Computed values

1. monoclinic zirconium dioxide (P21/c), substitutional La impurity at the Zr site complexed with a substitutional Hf impurity at the Zr site, charge 0, spin 1/2, about C1 symmetry, nucleus: Zr with 7 O at 2.01 to 2.35 Å, 2.12 Å from the atom with the most spin: PBEsol on HSE06 geometries (remark: a lower, rearranged state exists) quadrupole coupling eQVzz/h of ⁹¹Zr -43.2 MHz, net spin on the atom (in its Voronoi cell) -0.010 electrons